Q: What does optB86b-vdW give for B₆AsP₃Sb₂ (space group P1, triclinic) (remark: doubtful: it includes the strain energy of another functional's geometry)?
A: The energy of mixing from B3As2Sb and B3P2Sb in the Imm2 structure is 3.189 meV/atom.